Simulation summary

Calculations on HfPt$_{2}$Se$_{6}$ [C2/m] with HSE06+D3(BJ) (remark: doubtful) yield a 589 nm extinction coefficient of 1.225.